A surface Mo atom (bonded to 10 Mo, and to C of the adsorbate; 0.1 Å above the adsorbate-free surface's top heavy atom) beside reacted COS (split into CO (on Mo) and S (on Mo)) on bare Mo(110) (coverage 0.89 per nm²) was studied in RPBE ΔSCF on r²SCAN+rVV10 geometries (remark: its lab check passed, but had no case like this; other products may be lower), where its Mo 3d5/2 BE (vs. E$_{F}$, one-point calibration to experiment) equals 227.74 eV and its Mo 3d5/2 core-level shift with respect to the substrate line equals -0.16 eV.